Task: estimate the HISS result for the point defect As_O in beta-gallium(III) oxide (O site surrounded by 3 Ga atoms averaging 1.91 Å away, m_tot(q = +1) = 0 μB, m_tot(q = 0) = 1 μB, q = +1 not in its ground-state configuration) (remark: one charge is never the lowest (negative U); this method missed its lab check).
Answer: transition level above valence band (+1/0) 3.52 eV and transition level below conduction band (+1/0) 1.88 eV

Q: What does r2SCAN give for H interstitial near the amorphous HfO2/amorphous Al2O3 interface (within amorphous Al2O3, 0.8 Å off interface 2, attached to 1 O in charge state q = +1, to 2 Hf in charge state q = -1, electron chemical potential at the VBM of a-HfO2, H2 molecules as reference) (remark: one site in one model; its depth differs with its charge; not checked against measurements)?
A: The formation energy (charge +1) is -2.06 eV.

Q: What does rev-vdW-DF2 give for adsorbed Rh(C2H4)2(acac) on the rhodium (111) surface (acac: acetylacetonate)?
A: The shortest bond from adsorbate Rh to surface Rh is 2.96 Å, the shortest bond from adsorbate C to surface Rh is 2.15 Å, the shortest bond from adsorbate O to surface Rh is 2.10 Å, the longest Rh-C bond length within the adsorbate is 2.15 Å, the longest C-C bond length within the adsorbate is 1.52 Å and the longest Rh-O bond length within the adsorbate is 2.11 Å.

Task: estimate the RPBE//rev-vdW-DF2 result for CH2C(CH2)CHO* dissociation to CH2C(CH2)CO* + H* at the (10-11) surface of ruthenium (remark: not checked against measurements).
Answer: reaction energy (each species adsorbed separately) -0.15 eV

Q: What does r2SCAN+rVV10 give for one Fe atom on a free-standing h-BN sheet, one layer thick, with a 21.8° grain boundary built from 5-7 dislocation cores with N-N bonds (remark: not checked against measurements)?
A: The barrier to pass through the sheet from its deepest site is 1.91 eV.

Task: estimate the transition-state theory on rev-vdW-DF2//r2SCAN+rVV10 result for tetraisopropoxohafnium adsorbed on a full inhibitor layer of butanethiol (bound by BuSH → C4H9* + S* + ½ H2; 2.7 per nm²) on bare W(110) (1.48 nm² cell) (remark: not checked against measurements; its electronic state is in doubt; with estimated vibrations).
Answer: Arrhenius activation energy of molecular desorption (250 °C) 0.80 eV, log10 of the rate constant of molecular desorption in s⁻¹ (150 °C) 10.3 and log10 of the rate constant of molecular desorption in s⁻¹ (250 °C) 12.2

Task: estimate the rev-vdW-DF2 on r2SCAN+rVV10 geometries result for one Xe atom in amorphous SiN:H containing 20 at.% hydrogen (modeled as Si44N62H26) (most stable site in a single supercell, center 0.73 Å from the nearest unperturbed host atom, shortest guest–host distance d(Xe–H) = 2.42 Å) (remark: not checked against measurements; the glass is a bond-switching model; counted from a lower form of the glass).
Answer: solution energy (from the free gas, negative if bound) 0.84 eV

Task: estimate the ωB97X-D3(BJ) result for gaseous NbI⁻ (sextet, anion of: niobium monoiodide) (remark: a ground state's spin is unsure).
Answer: zero-point energy 0.011 eV and harmonic wavenumber 174 cm-1

Task: estimate the r2SCAN+rVV10 result for lone calcium adatom on suspended monolayer 1H-WSe2 with a tungsten monovacancy (adsorbed from above, 80-atom sheet supercell).
Answer: highest filled level relative to the vacuum (on the atom's side) -4.21 eV and lowest empty level relative to the vacuum (on the atom's side) -3.81 eV

Task: estimate the r2SCAN result for an O atom (bonded to 3 In and 1 Ga; 3.02 Å from the defect) at interstitial H (charge +1; as a hydroxyl; nearest metals Zn at 2.5 Å, Ga at 2.6 Å, Zn at 2.6 Å, In at 2.6 Å and In at 2.8 Å) in low-density a-InGaZnO4 (ρ = 4.75 g/cm³) (remark: not checked against measurements; a learned potential made the glass; without the cell's charged background, about 0.2 eV higher per unit of positive charge; with the core hole its sign may differ).
Answer: initial-state O 1s binding-energy shift (relative to its element's mean in the defect-free film) 0.62 eV and initial-state O 1s binding-energy shift (relative to the same atom without the defect) 0.30 eV

Q: What does PBEsol ΔSCF on HSE06 geometries give for a Ga atom (bonded to 4 O at 1.81 to 1.94 Å; 6.4 Å into the amorphous In3GaZn2O8 from the interface) in a stack of Al2O3 on In3GaZn2O8 (both amorphous) (remark: atoms' shifts narrowly missed their lab check; one small model of the interface)?
A: The core-level Ga 2p binding-energy shift (relative to the mean line inside the amorphous In3GaZn2O8) is 0.13 eV, the initial-state part of the Ga 2p shift (relative to the mean line inside the amorphous In3GaZn2O8) is 0.16 eV and the final-state (screening) part of the Ga 2p shift (relative to the mean line inside the amorphous In3GaZn2O8) is -0.03 eV.

Q: What does ωB97X-D3(BJ) give for gaseous WCl5(SH)⁺ (doublet, cation of: pentachloro(sulfanyl)tungsten)?
A: The zero-point energy is 0.458 eV, the lowest harmonic wavenumber is 46 cm-1 and the highest harmonic wavenumber is 2727 cm-1.

Q: What does optB88-vdW//rev-vdW-DF2 give for the reaction Co(CO)* → Co* + CO* on Si-terminated CoSi2(111) precovered with 16.1 Si per nm² (surface cell area 1.12 nm²) (remark: this method puts whole depositions too far uphill)?
A: The reaction energy (each species adsorbed separately) is 1.83 eV.

Q: What does transition-state theory on optB88-vdW//r2SCAN+rVV10 give for pyridine adsorbed on H-passivated Si(100)-2×1 with each dimer atom bonded to one H (1.18 nm² supercell) (remark: not checked against measurements)?
A: The log10 of the rate constant of molecular desorption in s⁻¹ (150 °C) is 12.7.

Task: estimate the r2SCAN result for an In atom (with a share of the trapped electrons; neighbours O at 2.10, 2.18, 2.23 and 2.26 Å; nearest metal In at 2.79 Å; 2.48 Å from the defect) at interstitial H (charge -1; as a hydroxyl; nearest metals In at 2.5 Å, Zn at 2.7 Å, Zn at 2.7 Å, Zn at 2.7 Å and Zn at 2.7 Å) in non-crystalline In–Ga–Zn oxide with [In]:[Ga]:[Zn] = 1:1:4 (remark: a learned potential made the glass; metals trap two of the electrons, and in HSE06 such forms are almost never as stable as charge +1; includes a lasting rearrangement of the glass).
Answer: gain of s electrons in the atom's sphere (relative to the same atom without the defect) 0.09

Task: estimate the RPBE-D3//r2SCAN+rVV10 result for Ta(NMe2)5 adsorbed on a free sheet of graphene (coverage 0.77 × 10¹⁴ cm⁻², molecular state) (remark: not checked against measurements).
Answer: adsorption energy (negative if bound) -0.72 eV

Q: What does HSE06 give for a stack of Hf0.5Zr0.5O2/SiO2 on Si(001) (interface 4, the lower (001) face of Si against SiO2) (remark: one small model of the interface; this method missed its lab check)?
A: The valence band offset (VBM of Si less that of amorphous SiO2) is 3.78 eV and the conduction band offset (CBM of amorphous SiO2 less that of Si) is 2.57 eV.

Task: estimate the r2SCAN+rVV10 result for one Sn atom on a free-standing 1H-WS2 sheet with an O impurity on one S site of the upper surface (adsorbed from above, 81-atom sheet supercell).
Answer: highest filled level relative to the vacuum (on the atom's side) -4.31 eV and lowest empty level relative to the vacuum (on the atom's side) -3.97 eV

Q: What does r2SCAN+rVV10 give for the reaction Mo(CO)6 → Mo(CO)5* + CO at a full inhibitor layer of acetic acid (bound by AcOH + OH* → C2H3O2* + H2O; 5.4 per nm²) on amorphous Al2O3 with 7.2 OH per nm² (1.11 nm² cell) (remark: not checked against measurements; a surface atom is drawn up, over an unknown barrier; one patch of a glass that a learned potential made; the reference layer relaxed to a lower form; the slab has a lower form)?
A: The reaction energy (from the separated reactants to the adsorbed products) is 1.15 eV and the reaction energy (from the separated reactants to the separated products) is 1.33 eV.

Task: estimate the RPBE//rev-vdW-DF2 result for an adlayer of CO on Al-terminated Al3Ti(110) (1.4 nm² cell) (remark: not checked against measurements).
Answer: mean adsorption energy per adsorbate (negative if bound) (0.7 per nm²) -0.80 eV, mean adsorption energy per adsorbate (negative if bound) (2.1 per nm²) -0.74 eV and mean adsorption energy per adsorbate (negative if bound) (4.3 per nm²) -0.62 eV

Task: estimate the r2SCAN result for the H_i–H_i pair in zinc-blende boron arsenide (charge 0, C3v symmetry, local vibrational mode: the highest of 6, mainly a stretch of B-H) (remark: the cell may be too small).
Answer: share of the mode's kinetic energy (on the defect's H nearest to B) 0.93, share of the mode's kinetic energy (on a B 1.18 Å from the defect's H) 0.07 and angle of the motion from a ⟨111⟩ direction (for the defect's H nearest to B) 0 degrees

Task: estimate the r2SCAN+rVV10 result for single Ru atom on freestanding pristine monolayer 1H-WS2 (remark: this method missed its lab check).
Answer: binding energy (at its deepest site, against the free atom, positive if bound) 2.53 eV, energy relative to the free atom (at the transition state for passing through) 1.57 eV, energy relative to bulk Ru (at its deepest site) 4.14 eV and energy relative to bulk Ru (at the transition state for passing through) 8.24 eV

Q: What does ωB97M(2)//PBE0-D3(BJ) give for the gas-phase reaction Te(NEtMe)2 + NH3 → Te(NH2)(NEtMe) + HNEtMe (remark: not checked against measurements; the barrier from the reactants' complex may be much higher)?
A: The activation enthalpy at 298 K (one step, from separated reactants) is 77.5 kJ/mol.

Task: estimate the DD-PBE0 result for a peroxo species hosting self-trapped holes (charge state +2) in amorphous In-Ga-Zn-O (cation composition 1:2:1) (within a few Å of a VBM O site, initial bonds: O–Zn 1.89 Å, O–Zn 1.92 Å, O–Zn 1.94 Å) (remark: a learned potential made the glass; not checked against measurements, and a related check on crystals missed; a single hole may be bound too weakly; one site in one model; includes a lasting rearrangement of the glass).
Answer: effective correlation energy U -1.29 eV